Calculated properties

Task: estimate the optB88-vdW//r2SCAN+rVV10 result for aniline adsorbed on α-cristobalite SiO2(101) with 4.9 NH2 per nm² (1.63 nm² cell) (remark: not checked against measurements; the slab has a lower form; the surface is metastable, as it has a lower form).
Answer: molecular ΔE_ads (negative for binding) -0.82 eV

Task: estimate the optB88-vdW//r2SCAN+rVV10 result for dichlorobis(cyclopentadienyl)hafnium adsorbed on clean W(110) (1.13 nm² surface unit cell) (remark: not checked against measurements; the adsorbed molecule has a nearly broken bond).
Answer: molecular ΔE_ads (negative for binding) -1.59 eV

Q: What does optB88-vdW//r2SCAN+rVV10 give for (2,4-dimethylpentadienyl)(ethylcyclopentadienyl)ruthenium adsorbed on a full inhibitor layer of aniline (bound by aniline → C6H6N* + ½ H2; 1.9 per nm²) on clean Ru(0001) (1.57 nm² surface unit cell) (remark: not checked against measurements)?
A: The molecular ΔE_ads (negative for binding) is -1.14 eV.

Task: estimate the HSE06-D3(BJ)//r2SCAN+rVV10 result for MoCl5 adsorbed on a full inhibitor layer of benzenethiol (bound by PhSH + NH2* → C6H5S* + NH3; 3.4 per nm²), less one molecule per cell, on a-Si3N4 with 4.3 NH2/nm² and 4.3 NH/nm² (1.16 nm² surface unit cell) (remark: not checked against measurements; one patch of a glass that a learned potential made; the slab has a lower form).
Answer: molecular ΔE_ads (negative for binding) -1.45 eV